First-principles data

At the TASK level, an O vacancy near the interface of amorphous Al2O3 on amorphous In3GaZn2O8 (4.2 Å into the amorphous In3GaZn2O8 from interface 2, at a site bonded to 3 In) (remark: one site in one model; shallow levels aren't counted; the defect moves or rebonds away from this site; a lower structure may be missing) shows a stable charge state across the a-In₃GaZn₂O₈ band gap of 2 e. At the DFT-r2SCAN level, an O vacancy near the interface of amorphous HfO2 on amorphous In3GaZn2O8 (6.4 Å into the amorphous In3GaZn2O8 from interface 1) (remark: one site in one model; shallow levels aren't counted; a lower structure may be missing) shows a stable charge state across the a-In₃GaZn₂O₈ band gap of 2 e.